{"compound": "cubic PdSbF6", "space_group": "Fm-3m", "system": "neutral V_Sb defect, calculated in a cell of 32 atoms", "method": "DFT-r2SCAN", "average outward breathing displacement of the defect's nearest neighbours [angstrom]": 0.447, "largest displacement magnitude among host-lattice atoms [angstrom]": 0.447}
{"compound": "tetragonal MgCu2SnSe4", "space_group": "I-42m", "system": "neutral V_Sn defect, calculated in a cell of 32 atoms", "method": "DFT-r2SCAN", "average outward breathing displacement of the defect's nearest neighbours [angstrom]": -0.138, "largest displacement magnitude among host-lattice atoms [angstrom]": 0.149}
{"compound": "tetragonal Ti2WMn3", "space_group": "P4/mmm", "system": "neutral Mn_Ti defect, calculated in a cell of 24 atoms", "method": "DFT-r2SCAN", "remark": "doubtful", "average outward breathing displacement of the defect's nearest neighbours [angstrom]": -0.005, "largest displacement magnitude among host-lattice atoms [angstrom]": 0.051}
{"compound": "AsP3", "space_group": "R3", "system": "neutral As-on-P antisite, 36-atom cell", "method": "DFT-r2SCAN", "average outward breathing displacement of the defect's nearest neighbours [angstrom]": 0.072, "largest displacement magnitude among host-lattice atoms [angstrom]": 0.086}
{"compound": "tetragonal LaZnRhGe2", "space_group": "I-4m2", "system": "neutral V_Rh defect, calculated in a cell of 25 atoms", "method": "DFT-r2SCAN", "average outward breathing displacement of the defect's nearest neighbours [angstrom]": 0.043, "largest displacement magnitude among host-lattice atoms [angstrom]": 0.135}
{"compound": "rhombohedral Ag2Cu2Al3", "space_group": "R3m", "system": "neutral V_Al defect (next to 6 Al and 6 Cu), calculated in a cell of 28 atoms", "method": "DFT-r2SCAN", "average outward breathing displacement of the defect's nearest neighbours [angstrom]": -0.014, "largest displacement magnitude among host-lattice atoms [angstrom]": 0.077}
{"compound": "hexagonal Mg3Pt3Al2", "space_group": "P63/mcm", "system": "neutral Mg_Pt defect, calculated in a cell of 32 atoms", "method": "DFT-r2SCAN", "average outward breathing displacement of the defect's nearest neighbours [angstrom]": 0.086, "largest displacement magnitude among host-lattice atoms [angstrom]": 0.219}
{"compound": "orthorhombic ZrTaW14", "space_group": "Cmmm", "system": "neutral V_W defect (site 6 of 6), calculated in a cell of 32 atoms", "method": "DFT-r2SCAN", "remark": "doubtful: the result may have an error that comes from the set-up or the analysis", "average outward breathing displacement of the defect's nearest neighbours [angstrom]": -0.024}
{"compound": "hexagonal Cs5KBi2", "space_group": "P-6m2", "system": "neutral K_Cs defect (next to 3 Bi and 6 Cs), calculated in a cell of 32 atoms", "method": "DFT-r2SCAN", "average outward breathing displacement of the defect's nearest neighbours [angstrom]": -0.055, "largest displacement magnitude among host-lattice atoms [angstrom]": 0.127}
{"compound": "NbCo3", "space_group": "P3m1", "system": "neutral Co vacancy (site 2 of 5), 36-atom cell", "method": "DFT-PBEsol", "remark": "not the ground state", "average outward breathing displacement of the defect's nearest neighbours [angstrom]": -0.067, "largest displacement magnitude among host-lattice atoms [angstrom]": 0.099}
{"compound": "monoclinic Y4AsP2", "space_group": "P21/m", "system": "neutral As_P defect, calculated in a cell of 28 atoms", "method": "DFT-r2SCAN", "average outward breathing displacement of the defect's nearest neighbours [angstrom]": 0.050, "largest displacement magnitude among host-lattice atoms [angstrom]": 0.287}
{"compound": "monoclinic Mn3Zn2Ga2", "space_group": "C2/m", "system": "neutral V_Ga defect, calculated in a cell of 28 atoms", "method": "DFT-PBEsol", "average outward breathing displacement of the defect's nearest neighbours [angstrom]": -0.027, "largest displacement magnitude among host-lattice atoms [angstrom]": 0.290}
{"compound": "hexagonal Rb3OI", "space_group": "P63/mmc", "system": "neutral V_Rb defect, calculated in a cell of 30 atoms", "method": "DFT-r2SCAN", "average outward breathing displacement of the defect's nearest neighbours [angstrom]": 0.218, "largest displacement magnitude among host-lattice atoms [angstrom]": 0.275}
{"compound": "monoclinic Rb2Ag2ZrSe2Te2", "space_group": "C2", "system": "neutral Se_Ag defect (site 2 of 2), calculated in a cell of 36 atoms", "method": "DFT-r2SCAN", "average outward breathing displacement of the defect's nearest neighbours [angstrom]": 0.295, "largest displacement magnitude among host-lattice atoms [angstrom]": 0.429}
{"compound": "monoclinic Ta4WC2N3", "space_group": "Cm", "system": "neutral V_Ta defect (next to 4 C and 2 N), calculated in a cell of 30 atoms", "method": "DFT-r2SCAN", "average outward breathing displacement of the defect's nearest neighbours [angstrom]": 0.116, "largest displacement magnitude among host-lattice atoms [angstrom]": 0.164}
{"compound": "GaAl5N6", "space_group": "P3m1", "system": "neutral Al vacancy (site 1 of 5), 48-atom cell", "method": "DFT-r2SCAN", "average outward breathing displacement of the defect's nearest neighbours [angstrom]": 0.209, "largest displacement magnitude among host-lattice atoms [angstrom]": 0.241}
{"compound": "MoNiAu2", "space_group": "P4mm", "system": "neutral Mo vacancy, 32-atom cell", "method": "DFT-r2SCAN", "average outward breathing displacement of the defect's nearest neighbours [angstrom]": -0.055, "largest displacement magnitude among host-lattice atoms [angstrom]": 0.127}
{"compound": "trigonal Nb10Ge7", "space_group": "P-31m", "system": "neutral V_Nb defect (site 3 of 3), calculated in a cell of 34 atoms", "method": "DFT-r2SCAN", "remark": "doubtful: the result may have an error that comes from the set-up or the analysis", "average outward breathing displacement of the defect's nearest neighbours [angstrom]": -0.049}
{"compound": "NaGeP", "space_group": "P63mc", "system": "neutral Ge-on-P antisite, 24-atom cell", "method": "DFT-r2SCAN", "average outward breathing displacement of the defect's nearest neighbours [angstrom]": -0.001, "largest displacement magnitude among host-lattice atoms [angstrom]": 0.084}
{"compound": "cubic Ir7Al", "space_group": "Fm-3m", "system": "neutral V_Al defect, calculated in a cell of 32 atoms", "method": "DFT-r2SCAN", "average outward breathing displacement of the defect's nearest neighbours [angstrom]": -0.025, "largest displacement magnitude among host-lattice atoms [angstrom]": 0.025}
{"compound": "cubic ScNbCo4", "space_group": "F-43m", "system": "neutral Nb_Sc defect, calculated in a cell of 24 atoms", "method": "DFT-r2SCAN", "remark": "doubtful: the cells may be in different spin or electronic states, so their differences needn't come from the stated change", "average outward breathing displacement of the defect's nearest neighbours [angstrom]": -0.016, "largest displacement magnitude among host-lattice atoms [angstrom]": 0.084}
{"compound": "orthorhombic Ta3MoSi2", "space_group": "Fmm2", "system": "neutral V_Ta defect (next to 3 Mo, 4 Si and 8 Ta), calculated in a cell of 36 atoms", "method": "DFT-r2SCAN", "average outward breathing displacement of the defect's nearest neighbours [angstrom]": -0.025, "largest displacement magnitude among host-lattice atoms [angstrom]": 0.128}
{"compound": "Sr4Ca3Au2", "space_group": "C2/m", "system": "neutral Sr vacancy (15-fold site), 27-atom cell", "method": "DFT-r2SCAN", "average outward breathing displacement of the defect's nearest neighbours [angstrom]": 0.013, "largest displacement magnitude among host-lattice atoms [angstrom]": 0.157}
{"compound": "orthorhombic Ta2NbVO10", "space_group": "Amm2", "system": "neutral Vac_O defect (site 4 of 6), calculated in a cell of 28 atoms", "method": "DFT-HSE06", "average outward breathing displacement of the defect's nearest neighbours [angstrom]": 0.451, "largest displacement magnitude among host-lattice atoms [angstrom]": 0.553}